DFT results

compound; symmetry; functional; result
AcBrCrO₄; C2/m; DFT (r2SCAN); hole effective mass along the c axis 0.46 m0
Ge₃Sr₂Zn₆; P6̄2m; DFT (r2SCAN); "electron occupation of the 3d subshell per zinc atom 10; Zn 3d-band center vs. EF (occupied states) -7.62 eV; electron occupation of the 4s subshell per germanium atom 1.7; Ge 4s-band center vs. EF (occupied states) -8.83 eV; electron occupation of the 4p subshell per germanium atom 4.1; Ge 4p-band center vs. EF (occupied states) -2.78 eV"
CaMg₉Y₂; R3̄m; DFT (r2SCAN); "shortest Mg–Mg distance 2.99 Å; minimum Y–Mg interatomic distance 3.47 Å; minimum Ca–Mg interatomic distance 3.51 Å"
Ag₃ScZn₈; P3m1; DFT (r2SCAN); "spectral width of the indefinite-permittivity range 0.00 eV; mean interband ε″ (800–2500 nm) 53"
Pd2PtTe2; Ibam; DFT (r2SCAN); "imaginary part of the dielectric constant due to interband transitions at 0.5 eV 79; imaginary part of the dielectric constant due to interband transitions at 0.75 eV 41; imaginary part of the dielectric constant due to interband transitions at 1 eV 36; imaginary part of the dielectric constant due to interband transitions at 1.25 eV 24; imaginary part of the dielectric constant due to interband transitions at 1.5 eV 19; imaginary part of the dielectric constant due to interband transitions at 2 eV 15"
WTe₂ (tungsten ditelluride); P6̄m2; r2SCAN shifted to the HSE06 gap+SOC; "long-wavelength refractive index 3.56; optical permittivity ε_opt 12.7; refractive index at a wavelength of 589 nm 4.08; optical birefringence (λ → ∞) 0.929; optical birefringence at 589 nm 1.156; photon energy hν at the 1 per micron onset of direct absorption 1.15 eV"
Ga₁₆Hf₆Ru₇; Fm3̄m; DFT (r2SCAN); "average Bader volume of Hf 15.3 Å^3; average Bader volume of Ru 18.9 Å^3; average Bader volume of Ga 14.8 Å^3"
F₁₁MnNaPb₂; C2/m; r2SCAN+U; Mn-site μ_spin magnitude (incl. SOC) 4.15 Bohr magnetons
YZr4Rh5; P4/mmm; DFT (r2SCAN); "mean Bader effective charge QB of Y 1.60 e; mean Bader effective charge QB of Zr 1.60 e; mean Bader effective charge QB of Rh -1.60 e"
Mg5ZnSn; P4/mmm; DFT (r2SCAN); "Fermi-level DOS projected onto Zn 3d orbitals (per eV per Zn atom) 0.005; Fermi-level DOS projected onto Sn 5s orbitals (per eV per Sn atom) 0.027; Fermi-level DOS projected onto Sn 5p orbitals (per eV per Sn atom) 0.28"
CaPbMnBr6; P-31c; r2SCAN+U+rVV10; "Br NQCC (absolute value) 119 MHz; Br NQR frequency ν_NQR (highest line) 67.4 MHz"
Br₄Cl₂In₂U; C2/m; r2SCAN+U; cell volume per atom 35.6 Å³/atom